Calculated properties

Within rSCAN, NiPtIr2Si4 (No. 6) ((100) plane strained biaxially by -3%, remaining dimensions unchanged) is found to have an electronic density of states near the Fermi level (within about 0.2 eV) of 0.229 states/eV per atom.